DFT (r2SCAN) run on amorphous gallium-zinc oxide (1:5 Ga:Zn), O atom (bonded to 1 Ga and 2 Zn; 2.87 Å from the defect) at an O vacancy (charge 0; the missing O was bonded to 1 Ga and 3 Zn; nearest metals Zn at 1.5 Å, Zn at 1.6 Å, Zn at 1.6 Å, Ga at 2.6 Å and Zn at 3.2 Å) (remark: such values missed their lab check; a learned potential made the glass; the sign means little, as η is near 1) finished: quadrupole coupling C_Q of ¹⁷O = 4.85 MHz, field-gradient asymmetry η = 0.91
DFT (r2SCAN) run on amorphous In-Zn oxide (In:Zn = 1:3), O atom (bonded to 1 In and 3 Zn; 2.90 Å from the defect) at an O vacancy (charge 0; the missing O was bonded to 2 In and 1 Zn; nearest metals Zn at 1.2 Å, In at 1.9 Å, In at 2.1 Å, Zn at 3.2 Å and Zn at 3.4 Å) (remark: such values missed their lab check; a learned potential made the glass; the sign means little, as η is near 1) finished: quadrupole coupling C_Q of ¹⁷O = -1.16 MHz, field-gradient asymmetry η = 0.91
DFT (r2SCAN) run on amorphous indium gallium zinc oxide with an atomic ratio of In:Ga:Zn = 3:2:1, O atom (bonded to 3 In; 3.79 Å from the defect) at an O vacancy (charge 0; the missing O was bonded to 3 In and 1 Ga; nearest metals Ga at 1.6 Å, In at 2.0 Å, In at 2.6 Å, In at 2.6 Å and In at 3.6 Å) (remark: such values missed their lab check; a learned potential made the glass) finished: quadrupole coupling C_Q of ¹⁷O = 5.42 MHz, field-gradient asymmetry η = 0.22
HSE06 on r2SCAN geometries run on amorphous indium gallium zinc oxide with an atomic ratio of In:Ga:Zn = 2:3:1, O atom (bonded to 2 In and 2 Zn; 3.31 Å from the defect) at an O vacancy holding one H (charge -1; as H on metal; the missing O was bonded to 1 In, 1 Ga and 2 Zn; nearest metals Zn at 1.8 Å, Zn at 1.9 Å, Ga at 2.1 Å, In at 2.4 Å and In at 3.4 Å) (remark: such values missed their lab check; a learned potential made the glass; metals trap two of the electrons, and in HSE06 such forms are almost never as stable as charge +1) finished: quadrupole coupling C_Q of ¹⁷O = -1.67 MHz